Calculated properties

Compound; Space group; System; Theory; Volume [Å³/atom]
Ti3ZrSi4; Pmmm; -0.8% biaxial strain in the (010) plane; GGA-PBEsol; 15